DFT results

Within r2SCAN meta-GGA, GdRuB2 in Pnma (remark: metallic, and in good metals electrons carry most of the heat) is found to have a Pugh's ductility index (B/G) of 1.65, a P-wave velocity VP of 5.99 km/s, a transverse sound velocity of 3.46 km/s, a Debye sound velocity vD of 3.85 km/s, a θD of 492 K and a minimum lattice thermal conductivity κ_min of 1.3 W m-1 K-1.
ordered LiAlSe0.5S1.5 in C2 was studied in r2SCAN meta-GGA, where its Pugh's ductility index (B/G) equals 2.01, its P-wave velocity VP equals 5.64 km/s, its transverse sound velocity equals 3.09 km/s, its Debye sound velocity vD equals 3.44 km/s, its θD equals 374 K and its minimum lattice thermal conductivity κ_min equals 0.87 W m-1 K-1.
Within r2SCAN meta-GGA, Ni8GaGe2 in Immm (remark: metallic, and in good metals electrons carry most of the heat) is found to have a Pugh's ductility index (B/G) of 2.59, a P-wave velocity VP of 5.67 km/s, a transverse sound velocity of 2.86 km/s, a Debye sound velocity vD of 3.21 km/s, a θD of 422 K and a minimum lattice thermal conductivity κ_min of 1.2 W m-1 K-1.
Within r2SCAN meta-GGA, Nb2O2(Se2O5)(SeO3)2 in Pc is found to have a Pugh's ductility index (B/G) of 1.54, a P-wave velocity VP of 3.99 km/s, a transverse sound velocity of 2.35 km/s, a Debye sound velocity vD of 2.61 km/s, a θD of 318 K and a minimum lattice thermal conductivity κ_min of 0.81 W m-1 K-1.
VMnNi4 in C2/m was studied in r2SCAN meta-GGA (remark: metallic, and in good metals electrons carry most of the heat), where its Pugh's ductility index (B/G) equals 2.07, its P-wave velocity VP equals 5.96 km/s, its transverse sound velocity equals 3.23 km/s, its Debye sound velocity vD equals 3.60 km/s, its θD equals 479 K and its minimum lattice thermal conductivity κ_min equals 1.4 W m-1 K-1.
WMnIr6 in P4/mmm was studied in r2SCAN meta-GGA (remark: metallic, and in good metals electrons carry most of the heat), where its Pugh's ductility index (B/G) equals 1.57, its P-wave velocity VP equals 5.49 km/s, its transverse sound velocity equals 3.22 km/s, its Debye sound velocity vD equals 3.57 km/s, its θD equals 439 K and its minimum lattice thermal conductivity κ_min equals 1.1 W m-1 K-1.
Ti2MoRh in P4/mmm was studied in r2SCAN meta-GGA (remark: metallic, and in good metals electrons carry most of the heat), where its Pugh's ductility index (B/G) equals 3.49, its P-wave velocity VP equals 5.78 km/s, its transverse sound velocity equals 2.63 km/s, its Debye sound velocity vD equals 2.97 km/s, its θD equals 357 K and its minimum lattice thermal conductivity κ_min equals 1.0 W m-1 K-1.
La4Te2SeS in P2/m was studied in r2SCAN+rVV10 (remark: metallic, and in good metals electrons carry most of the heat), where its Pugh's ductility index (B/G) equals 2.07, its P-wave velocity VP equals 4.21 km/s, its transverse sound velocity equals 2.28 km/s, its Debye sound velocity vD equals 2.55 km/s, its θD equals 244 K and its minimum lattice thermal conductivity κ_min equals 0.50 W m-1 K-1.